Simulation summary

Calculations on tetragonal V₅MoFe₄ (space group P4/mmm) with r2SCAN yield a distance between the nearest vanadium and iron atoms of 2.56 Å and a distance between the nearest vanadium and molybdenum atoms of 2.60 Å.